First-principles data

Sb$_{2}$TbY [P4/mmm], (110) surface by r²SCAN+rVV10 -> work function 4.16 eV
BeGeN$_{40}$Si$_{29}$ [P1] by r2SCAN meta-GGA -> bulk modulus 245 GPa
TaW [Cmmm] by r2SCAN meta-GGA -> energy of formation -0.06 eV/atom
BNb$_{3}$Pb$_{2}$Ti$_{3}$ [P$\bar{6}$2m] by DFT (PBEsol) -> density 8.89 g/cm³, energy above competing phases 67 meV/atom, states at Fermi level 1.01 per eV per atom